| formula | symmetry | system | functional | remark | result |
|---|---|---|---|---|---|
| AlGaS3 | Cc | - | HSE12s | - | theoretical energy gap 3.5 eV |
| ScSeF | C2/m | +0.75% biaxial strain in the (001) plane | r2SCAN+D3(BJ) | - | minimum optical phonon frequency ω_min at the Γ point (imaginary modes negative) 89.22 cm-1 |
| WPdNi4 | F-43m | - | optB88-vdW | - | electronic density of states near the Fermi level (within about 0.2 eV) 0.844 states/eV per atom |
| YTi2 | R-3m | - | HSE | - | mean atomic volume 22 Å^3/atom |
| Cd2Mg3STe4 | R3m | - | GGA-PBEsol | doubtful | average electronic part of the relative permittivity 6.419; long-wavelength refractive index n_∞ averaged over polarisation directions 2.534 |
| ScCu4Al | F-43m | - | MS-B86bl | - | formation energy per atom -0.3 eV/atom |
| HfTa3Pd2Sb6 | Fmm2 | - | HSE | - | mean atomic volume 21 Å^3/atom |
| NaCaCdAs | F-43m | - | HSE | - | formation energy per atom -0.5 eV/atom |
| RbLiTe | P4/nmm | - | EV93 | - | theoretical energy gap 2.9 eV |
| CsKSbH | P3m1 | - | MACE-MPA-0 (machine-learned potential) | - | minimum optical phonon frequency ω_min at the Γ point (imaginary modes negative) 46.43 cm-1 |
| SrSe3 | P-42_1m | - | WC | - | mean atomic volume 25 Å^3/atom |
| CsRbK2OI2 | I4mm | - | GGA-PBEsol | - | formation energy per atom -1.4 eV/atom |